Calculated properties

compound, space group, case, method, remark, result
Sc2InSe, R-3m, "(11-20) surface, 3.6 Å film", mBEEF, doubtful: it includes the strain energy of another functional's geometry, γ_surf 1.0 J/m2
zirconium titanium tin sulfide ZrTi2Sn2S10, C2/m, "2D slab, 2 layers", HSE06+D3(BJ), -, EA 5.7 eV
Cu2In2NiRhZr2, P-4m2, "neutral nickel-on-copper antisite (Ni_Cu) (site 1 of 2), 32-atom cell, from the pure elements", r²SCAN, -, formation enthalpy -0.3 eV
intermetallic Ta2NbCo9(0001), R-3m, 18.5 Å film, r²SCAN, doubtful, WF 5.0 eV